We ran r2SCAN-D4/SMD//B3LYP-D4 on the aqueous cleavage of the As-O bond of As(OH)2-OAs(OH)2 (a cluster model of the native oxide of a III-V compound of As) by OH⁻ (3 further explicit waters, etchant at 1 mol/L, a second alternative to the lowest path found, dissociative path) (remark: this method missed its lab check; rough, as a constrained structure stands in for a saddle) and found that its Gibbs energy barrier at 25 °C (largest rise from the reactants or any minimum reached first) is 54.3 kJ/mol.
When an In atom (neighbours O at 2.05, 2.09, 2.17, 2.22 and 2.23 Å; nearest metal Ga at 3.08 Å; 4.29 Å from the defect) at an O vacancy (charge +1; the missing O was bonded to 2 Ga and 1 Zn; nearest metals Ga at 1.8 Å, Ga at 1.8 Å, Zn at 2.7 Å, Ga at 3.5 Å and Zn at 3.5 Å) in amorphous In-Ga-Zn-O (In:Ga:Zn = 2:3:1) is calculated with r2SCAN (remark: a learned potential made the glass; this form is never the stable one in HSE06), the net s spin on the atom (in its PAW sphere) is -0.001 electrons, the net p spin on the atom (in its PAW sphere) is -0.002 electrons and the net d spin on the atom (in its PAW sphere) is 0.000 electrons.
We ran PBEsol on perovskite BaTiO3 with 4 Zr for Ti in 8 formula units (one quasi-random cell, stress-free, space group Cc, pseudocubic axes a ≤ b ≤ c, single domain at 0 K and fixed strain) (remark: the same calculation in r2SCAN+rVV10 missed its lab check; the cell is polar, so this may be a frozen ferroelectric's response) and found that its permittivity between fields of ±1 MV/cm (along c) is 83.5, its polarization induced by 1 MV/cm (along c, in the stiffer sense) is 5.78 μC/cm², its energy density stored at 1 MV/cm (along c, in the stiffer sense) is 2.62 J/cm³, its polarization induced by 1 MV/cm (along c, in the softer sense) is 8.82 μC/cm² and its energy density stored at 1 MV/cm (along c, in the softer sense) is 4.10 J/cm³.
We ran optB88-vdW//r2SCAN+rVV10 on the reaction O-H* + Hf(MeCp)2Me(OMe) → O-Hf(MeCp)2(OMe)* + CH4 (Hf(MeCp)2Me(OMe) = methoxo(methyl)bis(methylcyclopentadienyl)hafnium) on non-crystalline Al2O3 with 7.2 surface OH groups per square nanometer (slab cell with a surface area of 2.22 nm²) (remark: not checked against measurements; one patch of a glass that a learned potential made; the slab has a lower form) and found that its reaction energy (from the separated reactants to the adsorbed products) is -2.89 eV, its reaction energy (from the separated reactants to the separated products) is -2.55 eV and its desorption energy of the gaseous product is 0.34 eV.
We ran transition-state theory on r2SCAN-D4//PBE0-D3(BJ) on the gas-phase reaction InCl2(NEt2) → InHCl2 + EtN=CHMe (remark: not checked against measurements) and found that its log10 of the high-pressure rate constant in s⁻¹ (200 °C) is -1.9, its log10 of the high-pressure rate constant in s⁻¹ (300 °C) is 0.7 and its log10 of the high-pressure rate constant in s⁻¹ (400 °C) is 2.5.
We ran r2SCAN+rVV10//rev-vdW-DF2 on Al(N(CH3)2)2Cl adsorbed on Al-terminated RuAl(100) (remark: the same calculation in rev-vdW-DF2 missed its lab check on binding energies) and found that its harmonic free energy of adsorption at 10 Pa (200 °C) is -1.74 eV, its harmonic free energy of adsorption at 10 Pa (300 °C) is -1.42 eV and its harmonic free energy of adsorption at 10 Pa (400 °C) is -1.09 eV.
When chromium at the zinc position (CrZn) in wurtzite ZnO (No. 186) (charge +2, spin 1, about C3v symmetry, nucleus: Cr with 4 O at 1.78 to 1.79 Å, part of the defect and with the most spin) is calculated with DD-PBE0 on HSE06 geometries (remark: not checked against measurements), the quadrupole coupling eQVzz/h of ⁵³Cr is -0.32 MHz.
When the asymmetric Σ11 (77-1)/(-5-57) [1-10] tilt grain boundary in face-centered cubic copper is calculated with RPBE (remark: the same calculation in r2SCAN missed its lab check; a lower structure may exist; may depend on the cell's size), the grain boundary energy is 0.601 J/m².
When interstitial F at the coincidence interface of NiAl(110) with Ta-terminated WC-type TaN(0001) (Γ = 1/1.51 atoms/nm², 13:20 interface supercell, twisted by 16.1°, TaN lattice strained 1.5% and -0.6%) is calculated with r2SCAN (remark: not checked against measurements; an idealized interface, with no sites tried inside the TaN; the host has moments that may be an artifact; the conductor would break within itself first), the free-surface segregation energy from an interstitial site in bulk NiAl (negative if bound) (solute on the NiAl fracture surface) is -3.84 eV.
We ran rev-vdW-DF2 on the reaction Co(iPr-dad)2(g) + Al(CH3CH(CH2)CH3)3(g) → CoAl(s) + 8 CH3CCH(g) + 4 HCN(g) + 23/2 H2(g) (iPr-dad: 1,4-diisopropyl-1,4-diazabutadiene) (remark: this method missed its lab check, putting depositions too far uphill) and found that its electronic reaction energy is 26.48 eV, its reaction free energy with each gas at 1 bar (200 °C) is 7.72 eV, its reaction free energy with each gas at 1 bar (300 °C) is 4.52 eV and its reaction free energy with each gas at 1 bar (400 °C) is 1.30 eV.
When the TS of the silylation MoO2F2(g) + SiH4(g) → MoO2(SiH3)F(g) + HF(g) (singlet reaction channel) is calculated with ωB97X-D3(BJ), the magnitude of the imaginary frequency is 1013 cm-1, the Mo-H distance (additional bond between the two reactants) is 1.96 Å, the Mo-H Mayer bond order (additional bond between the two reactants) is 0.20 and the total Hirshfeld charge on the first reactant's atoms is -0.13 e.
When the reaction AlI* + H* → Al* + HI* on Al-terminated γ-TiAl(110) is calculated with RPBE//rev-vdW-DF2 (remark: this method puts whole depositions too far uphill), the reaction energy (each species adsorbed separately) is 2.42 eV.
We ran DD-PBE0 on the fluorine-on-oxygen substitutional defect in amorphous indium-gallium-zinc oxide (In:Ga:Zn molar ratio of 1:3:6) (O site whose first coordination shell was Ga, Ga, Zn and In at 1.87, 1.92, 2.02 and 2.42 Å, respectively) (remark: a learned potential made the glass; not checked against measurements; one site in one model; may include the glass's own relaxation; the ion has left its site, so it's more like an interstitial near a neutral vacancy) and found that its transition level below conduction band (+1/-1) is 0.01 eV.
We ran LDA on tetragonal Sr:HfO2 (space group P42/nmc) with 6.25% Sr on the cation sublattice, 3.12% compensating vacancies on the O sublattice and sequential dopant filling of adjacent cation layers perpendicular to the polar phase's c axis (Hf30Sr2O62 periodic cell, no epitaxial constraint, relaxed lattice) (remark: not checked against measurements; the tetragonal cell is distorted, and is tetragonal only on average) and found that its shortest edge of the pseudocubic cell is 5.050 Å, its middle edge of the pseudocubic cell is 5.062 Å and its longest edge of the pseudocubic cell is 5.091 Å.
We ran transition-state theory on rev-vdW-DF2//r2SCAN+rVV10 (no better than guessing on published processes) on the initial uptake of SiH3Cl with no inhibitor on bare Si(100), with buckled dimers (p(2×2)) versus amorphous SiO2 with 4.1 OH per nm² (precursor at 10 Pa) (remark: this method missed its lab check on sticking probabilities; first steps on ideal surfaces, not a film's selectivity; one patch of a glass that a learned potential made; the limits are for a further step that takes 1 s or no time; the slab has a lower form; this approach missed its lab check on selectivity) and found that its lower limit of log10 of the uptake rate on bare Si over that on SiO2 (600 °C) is 3.7 and its upper limit of log10 of the uptake rate on bare Si over that on SiO2 (600 °C) is 4.8.
We ran B3LYP-D4/C-PCM on the third intermediate in the aqueous cleavage of the Si-O bond of Si(NHSiH3)(OSiH3)(OH)-OSiH3 (a cluster model of silicon oxynitride) by water (helped by H3PO4) (3 further explicit waters, etchant at 1 mol/L, associative path; at this point: adduct) and found that its Si-O distance (bond to the leaving group) is 1.974 Å.
We ran r2SCAN ΔSCF on a Ga atom (with a share of the trapped electrons; neighbours O at 1.92, 1.93, 1.93 and 1.98 Å; nearest metal Ga at 2.78 Å; 1.87 Å from the defect) at an O vacancy (charge 0; the missing O was bonded to 1 In, 1 Ga and 2 Zn; nearest metals Zn at 1.8 Å, Ga at 1.9 Å, In at 2.0 Å, Zn at 2.5 Å and Zn at 3.7 Å) in InGaZnO4 quenched into the amorphous state at 270 K ps⁻¹ (remark: not checked against measurements; a learned potential made the glass) and found that its core-level Ga 2p binding-energy shift (relative to its element's mean in the defect-free film) is -0.37 eV.
When a pair of substitutional Cu and Ti atoms on the Al sublattice of Al (No. 225) (108-site supercell, pair separation 4.03 Å, lattice-site separation 3.99 Å, 4 common host neighbors) is calculated with PBEsol on rescaled r2SCAN geometries (remark: the same calculation in r2SCAN missed its lab check on indium's pairs in Cu and Ag; takes r2SCAN's k-mesh correction, which is too large for this functional; may not be converged with the k-mesh), the binding energy (positive if they attract) is 0.042 eV.
We ran HSE06//r2SCAN+rVV10 on the removal of one surface atom as ZrCl4(g) on HCl-dosed hydroxylated m-ZrO2(-111), 4.5 bridging OH/nm² before dosing and 4.5 HCl/nm² adsorbed (A = 1.33 nm² per surface cell) (remark: not checked against measurements; a rebuilt layer, which a real surface needn't reach; an upper bound) and found that its removal energy (at the easiest site found, with any ligands taken from the surface) is 6.13 eV.
When tricarbonyl(1,3-cyclohexadiene)ruthenium adsorbed on a full inhibitor layer of (dimethylamino)trimethylsilane (bound by SiMe3(NMe2) + H* → SiC3H9* + C2H7N; 2.8 per nm²), less one molecule per cell, on non-crystalline SiO2 with 4.1 surface OH groups per square nanometer (slab cell with a surface area of 1.45 nm²) is calculated with transition-state theory on rev-vdW-DF2//r2SCAN+rVV10 (remark: not checked against measurements; one patch of a glass that a learned potential made; the slab has a lower form; with estimated vibrations), the log10 of the rate constant of molecular desorption in s⁻¹ (150 °C) is 12.5.
When the reaction Ir(MeCp)(chd)(g) + 9/4 CH3OH(g) → Ir(s) + 6 C2H4(g) + 9/4 CO(g) (chd: 1,3-cyclohexadiene) is calculated with r2SCAN+rVV10//rev-vdW-DF2 (remark: this method missed its lab check, putting depositions too far uphill), the electronic reaction energy is 4.53 eV, the reaction free energy with each gas at 1 bar (200 °C) is 0.03 eV, the reaction free energy with each gas at 1 bar (300 °C) is -0.80 eV and the reaction free energy with each gas at 1 bar (400 °C) is -1.63 eV.
We ran HSE06 on a •Si≡Si_3 centre near the interface of Si(001)/SiO2/HfO2 (0.6 Å below the upper SiO2/Si(001) interface (interface 1), in the Si) (remark: one site in one model; this method failed its lab check) and found that its vertical level above valence band of Si (charge 0 to -1) is 1.11 eV, its relaxation energy after the vertical transition (charge 0 to -1) is 0.29 eV, its vertical level above valence band of Si (charge -1 to 0) is 0.40 eV, its relaxation energy after the vertical transition (charge -1 to 0) is 0.41 eV and its mass-weighted displacement ΔQ between the charge states (0/-1) is 2.9 amu^½ Å.
When the reaction O-H* + O-HfCl3* → (O)2HfCl2* + HCl (later ligand exchange; following O-H* + HfCl4 → O-HfCl3* + HCl; the grafted Hf is bonded to one O and one OH of the surface) on Si(100)-2×1 covered by OH and H (one each per dimer), same-side OH arrangement along the dimer row (lateral cell area of 1.18 nm²) is calculated with r2SCAN+rVV10, the zero-point correction to the activation barrier is -0.13 eV and the zero-point correction to the reaction energy (to the separated products) is -0.13 eV.
When the gas-phase reaction HfCl4 + Si(NH2)(OSiH3)3 → Hf(NHSi(OSiH3)3)Cl3 + HCl (second reactant: a molecular model of an amino group on oxide; surface modeled: silicon oxynitride) is calculated with PW6B95-D3(BJ)//ωB97X-D3(BJ) (remark: not checked against measurements; the pair has a much lower bound form, so the molecule may stay on the site instead; the new group bends back onto the metal, which a surface may not allow), the reaction enthalpy at 298 K is 20.6 kJ/mol.
When gaseous CrBr3 (name: chromium tribromide) is calculated with r2SCAN-D4//ωB97X-D3(BJ) (remark: not checked against measurements), the vertical ionization energy is 9.31 eV, the vertical electron affinity is 2.88 eV, the adiabatic electron affinity is 3.43 eV and the anion vertical detachment energy is 3.87 eV.
When polar orthorhombic (Pca21) Hf0.5Zr0.5O2 with Pb on 9.38% of the cation sites and compensating vacancies on 4.69% of the O sites (stress-free, one quasi-random Zr15Hf14Pb3O61 cell) is calculated with PBEsol (remark: not checked against measurements), the mean optical permittivity is 5.51.
When the gas-phase dissociation SiF3(dmp) → SiF2(dmp) + F (dmp: 3-dimethylaminopropyl) is calculated with PBE0-D3(BJ)//ωB97X-D3(BJ) (remark: not checked against measurements), the bond dissociation energy at 0 K is 6.57 eV.
We ran r2SCAN-D4//ωB97X-D3(BJ) on cleavage of the RuH–H bond in gas-phase RuH2 (remark: not checked against measurements) and found that its bond dissociation energy at 0 K is 2.65 eV.
We ran r2SCAN on an O atom (neighbours Ga at 1.89 Å (which has 3 O), Ga at 2.03 Å (5 O), In at 2.29 Å (6 O); 2.49 Å from the defect) at an O vacancy (charge +1; the missing O was bonded to 3 Ga; nearest metals Ga at 1.6 Å, Ga at 1.8 Å, Ga at 2.1 Å, Ga at 3.2 Å and Ga at 3.9 Å) in amorphous indium gallium oxide with an atomic In:Ga ratio of 1:5 (remark: not checked against measurements; a learned potential made the glass; this form is never the stable one in HSE06) and found that its isotropic ¹⁷O hyperfine coupling is -49.2 MHz, its principal ¹⁷O hyperfine value (smallest in size) is -34.2 MHz, its principal ¹⁷O hyperfine value (middle in size) is -34.9 MHz and its principal ¹⁷O hyperfine value (largest in size) is -78.7 MHz.
When the gas-phase reaction GeH3(iBu) → GeH2 + isobutane is calculated with r2SCAN-D4//PBE0-D3(BJ) (remark: the same calculation in ωB97M-V missed its lab check), the activation enthalpy at 298 K (one step) is 224.1 kJ/mol.
We ran r2SCAN on polar orthorhombic (Pca21) Hf0.5Zr0.5O2 with Zn on 3.12% of the cation sites and compensating vacancies on 1.56% of the O sites (stress-free, one quasi-random Zr16Hf15ZnO63 cell, single domain, axis 1 the long one and 3 along the polarization as counted from fluorite) (remark: not checked against measurements) and found that its elastic constant C11 is 347 GPa, its elastic constant C22 is 384 GPa, its elastic constant C33 is 387 GPa, its elastic constant C23 is 127 GPa, its elastic constant C13 is 104 GPa and its elastic constant C12 is 132 GPa.
We ran ωB97X-D3(BJ) on gaseous ZnCl(NiPr2) (name: chloro(diisopropylamido)zinc) and found that its Hirshfeld charge on the Zn atom is 0.50 e, its Hirshfeld charge on the Cl atom is -0.32 e and its Hirshfeld charge on the diisopropylamido ligand is -0.18 e.